Simulation summary

We ran binary-encounter-Bethe (BEB) theory on G0W0 levels//ωB97X-D3(BJ) on gaseous RhCp(PH3) (name: (cyclopentadienyl)(phosphine)rhodium) (remark: not checked against measurements; a ground state's spin is unsure) and found that its total electron ionization cross section at 8 eV is 0.459 Å², its total electron ionization cross section at 10 eV is 1.91 Å², its total electron ionization cross section at 12 eV is 3.68 Å², its total electron ionization cross section at 15 eV is 6.88 Å², its total electron ionization cross section at 20 eV is 12.3 Å² and its total electron ionization cross section at 30 eV is 19.6 Å².
When gaseous BH(NMe2) (name: (dimethylamido)hydridoboron) is calculated with binary-encounter-Bethe (BEB) theory on G0W0 levels//ωB97X-D3(BJ) (remark: not checked against measurements), the total electron ionization cross section at 8 eV is 0.0279 Å², the total electron ionization cross section at 10 eV is 0.315 Å², the total electron ionization cross section at 12 eV is 0.791 Å², the total electron ionization cross section at 15 eV is 1.67 Å², the total electron ionization cross section at 20 eV is 3.98 Å² and the total electron ionization cross section at 30 eV is 7.42 Å².
We ran binary-encounter-Bethe (BEB) theory on G0W0 levels//ωB97X-D3(BJ) on gaseous AlMe(PH3) (name: methyl(phosphine)aluminium) (remark: not checked against measurements) and found that its total electron ionization cross section at 8 eV is 0.345 Å², its total electron ionization cross section at 10 eV is 1.25 Å², its total electron ionization cross section at 12 eV is 2.24 Å², its total electron ionization cross section at 15 eV is 4.09 Å², its total electron ionization cross section at 20 eV is 7.26 Å² and its total electron ionization cross section at 30 eV is 10.9 Å².
We ran binary-encounter-Bethe (BEB) theory on G0W0 levels//ωB97X-D3(BJ) on gaseous PbF (name: lead monofluoride) (remark: not checked against measurements; too low, as an outer core shell is left out) and found that its total electron ionization cross section at 8 eV is 0.262 Å², its total electron ionization cross section at 10 eV is 0.765 Å², its total electron ionization cross section at 12 eV is 1.16 Å², its total electron ionization cross section at 15 eV is 1.93 Å², its total electron ionization cross section at 20 eV is 3.12 Å² and its total electron ionization cross section at 30 eV is 4.57 Å².
We ran binary-encounter-Bethe (BEB) theory on Hartree-Fock orbitals with an ωB97M-V threshold on gaseous Co(MeCp)(CO) (name: carbonyl(methylcyclopentadienyl)cobalt) (remark: not checked against measurements) and found that its total electron ionization cross section at 8 eV is 0.104 Å², its total electron ionization cross section at 10 eV is 0.747 Å², its total electron ionization cross section at 12 eV is 1.69 Å² and its total electron ionization cross section at 15 eV is 3.05 Å².